[PBE] AcPt2 in P6/mmm, wavelength: 633, thickness: 10: chroma C* = 3, solar absorptance αs (flat surface) = 50 %, visible light transmittance of a 10 nm thick film = 18 %, bandwidth of hyperbolic dispersion = 0.00 eV
[r2SCAN] orthorhombic CdCuRa2 in Pmmm: theoretical density = 6.54 g/cc, E_hull (compound itself excluded from the hull) = 50 meV/atom, cohesion energy = 2.06 eV per atom, density of states at the Fermi energy = 0.67 per eV per atom
[r2SCAN] NaLiWO4 in Pnma: E_form = -2.3 eV per atom
[PBEsol] hexagonal Tc2Ti3Si3C in P63/mcm: fully quasi-harmonic average linear thermal expansivity at room temperature using the PBEsol functional = 7.6 ppm/°C, PBEsol thermal expansion mode cancellation ratio −α_neg/α_pos at room temperature = 0.0 %
[r2SCAN+rVV10] rhombohedral Ag6Sr5Te2 in R-3m, wavelength: 633, thickness: 10: minimum plasma frequency over polarization directions = 0.52 eV, reflectivity at 633 nm = 48 %, plasmonic quality factor −ε1/ε2 at 633 nm = 0.38, perceptual lightness L* = 76, CIELAB a* = -9, yellowness (b*) = 25
[r2SCAN+rVV10] tetragonal K2OsO6H4 in I4/mmm: calculated direct band gap = 0.41 eV
[PBEsol] MgPt2ZnSn2 in P-4m2: E_form = -0.6 eV per atom
[HSE06] trigonal Mn5CaAs4 in P-3m1: calculated direct band gap = 1.66 eV